First-principles data

DFT-r2SCAN run on CaLaAsS [R3m] finished: n_o = 2.907, refractive index for light polarized along the c axis = 2.694
HSE06 + spin-orbit coupling run on Ga5As3S3 [Pmm2] finished: undoped electrical conductivity over relaxation time along the a axis at 900 K = 0.00021 ×10¹⁸ per Ω m s, intrinsic electrical conductivity in the b direction divided by the relaxation time at 900 K = 4.8e-05 ×10¹⁸ per Ω m s, ratio of c-axis electrical conductivity to relaxation time at 900 K without doping = 8.5e-05 ×10¹⁸ per Ω m s
r²SCAN+rVV10 run on VTe [P4/nmm], for T = 300 K finished: median mean free path Λ of thermal energy carriers = 44 nm, median heat-carrier speed = 1.7 km s⁻¹, median phonon lifetime (heat-carrying modes) = 22 ps
HSE06 + spin-orbit coupling run on ZnBeO2 [I-42d], holes finished: thermoelectric power at 300 K and a carrier density of 1e+18 cm⁻³ = 630 uV/K, thermoelectric power at 300 K and a carrier density of 1e+19 cm⁻³ = 434 uV/K, thermoelectric power at 300 K and a carrier density of 1e+20 cm⁻³ = 258 uV/K, thermoelectric power at 300 K and a carrier density of 1e+21 cm⁻³ = 134 uV/K
r²SCAN+rVV10 and r²SCAN run on 3R-ZrCl2 finished: elastic stiffness constant C11 = 145 GPa, elastic stiffness constant C12 = 27.8 GPa, elastic stiffness constant C13 = 11.5 GPa, elastic stiffness constant C33 = 38.8 GPa, elastic stiffness constant C44 = 8.8 GPa, elastic stiffness constant C14 = 2.2 GPa
DFT-r2SCAN run on SmRhZn [Pnma] finished: superconducting critical temperature T_c at μ* = 0.10 without 4f magnetic moments = 0.48 K, superconducting critical temperature T_c at μ* = 0.16 without 4f magnetic moments = 0.00 K
r²SCAN+rVV10 and r²SCAN run on WS2 [P-6m2] finished: Fröhlich coupling constant α for electrons = 0.002, electron polaron binding energy E_p = 0.11 meV, polaron mass for electrons = 0.66 m_e, Fröhlich polaron coupling constant for holes = 0.003, E_bind of the hole polaron = 0.12 meV, polaron mass for holes = 0.88 m_e
r²SCAN + spin-orbit coupling run on ZnGeAsP [I212121], holes (remark: The undoped crystal's own electrons and holes change the coefficient by 10 μV/K or more up to 10¹⁸ per cm³ at 900 K, and the second set's often at heavier doping and lower temperature too. Those values hang on the gap, and on giving electrons and holes the same relaxation time. r2SCAN usually makes a gap too narrow. HSE06 gives these bands a gap of 1.60 eV) finished: thermoelectric power at 900 K and a carrier density of 1e+18 cm⁻³ = 639 uV/K, thermoelectric power at 900 K and a carrier density of 1e+19 cm⁻³ = 453 uV/K, thermoelectric power at 900 K and a carrier density of 1e+20 cm⁻³ = 265 uV/K, thermoelectric power at 900 K and a carrier density of 1e+21 cm⁻³ = 113 uV/K
DFT-r2SCAN run on Al4SnO7 [Pmn21] finished: ferroelectric switching barrier (upper bound) = 165 meV/atom, upper bound to the double-well depth of the polar distortion = 154 meV/atom, upper limit on the intrinsic ferroelectric switching field E_sw = 220 MV/cm, energy of the nonpolar reference structure relative to the polar phase = 154 meV/atom
DFT-r2SCAN run on YCd4O(BO3)3 [Cm] finished: powder d_eff = 2.18 pm/V, largest nonlinear optical coefficient d with fundamental and second harmonic polarised in the same direction = 3.79 pm/V, Miller's ratio = 0.128 pm/V
r²SCAN+rVV10 and r²SCAN run on 2H β-GaSe finished: Fröhlich polaron coupling constant for holes = 0.539, E_bind of the hole polaron = 17 meV, polaron mass for holes = 0.39 m_e, ⟨ħω_LO⟩ = 31 meV
r²SCAN+rVV10 run on CaBi2Se4 [R-3m], for T = 600 K finished: lattice thermal conductivity (k_L) = 1.2 W/m-K, isotopically pure lattice thermal conductivity = 1.2 W/m-K, κ_lat (grain size 100 nm) = 0.99 W/m-K, lattice thermal diffusivity α_L = 0.84 mm²/s, constant-volume heat capacity = 1.45 MJ/(m³ K), heat-capacity-weighted phonon–phonon linewidth in per cent of frequency = 5.3
DFT-r2SCAN run on NaFeAs [P4/nmm], for T = 300 K finished: median heat-carrier speed in the least thermally conductive direction = 1.6 km s⁻¹, median τ_ph (heat carriers, lowest-κ direction) = 14 ps
HSE06 + spin-orbit coupling run on Ge2S3 [Pnma] finished: undoped electrical conductivity over relaxation time along the a axis at 600 K = 0.00091 ×10¹⁸ per Ω m s, undoped electrical conductivity over relaxation time along the a axis at 900 K = 0.034 ×10¹⁸ per Ω m s, intrinsic electrical conductivity in the b direction divided by the relaxation time at 600 K = 0.0013 ×10¹⁸ per Ω m s, intrinsic electrical conductivity in the b direction divided by the relaxation time at 900 K = 0.054 ×10¹⁸ per Ω m s, ratio of c-axis electrical conductivity to relaxation time at 600 K without doping = 0.00058 ×10¹⁸ per Ω m s, ratio of c-axis electrical conductivity to relaxation time at 900 K without doping = 0.023 ×10¹⁸ per Ω m s
DFT-r2SCAN run on BeAl2SiN4 [I-42m] finished: energy above hull (E_hull) = 50 meV/atom, crystal binding energy relative to isolated atoms = 5.82 eV/atom, ρ = 3.25 g/cm3
DFT-r2SCAN run on LaAlTeO6 [P-31c], for T = 300 K finished: single-grain lattice thermal conductivity κ_l (a axis, 100 nm grain) = 6.0 W/m-K, b-axis κ_ph within one 100 nm crystallite = 6.0 W/m-K, c-axis lattice thermal conductivity of a single 100 nm grain = 4.3 W/m-K